Computed values

BaPb3O4 (space group I4mm, tetragonal), on the lattice of SrPb3O4 / DFT-PBEsol (remark: doubtful: it relaxed to a cell whose proportions differ from the given one's by over 8%) / theoretical band gap E_g 1.86 eV
ScNbIn (space group I4mm) / DFT-PBEsol / theoretical band gap E_g 0.00 eV
Ag2LiSbTe4 (space group I-42m, tetragonal) / r2SCAN+SOC (remark: doubtful: the gap is so narrow that the bands may be crossed or inverted) / theoretical band gap E_g 0.02 eV
RbSi (space group P-62m, hexagonal) / DSH / theoretical band gap E_g 2.61 eV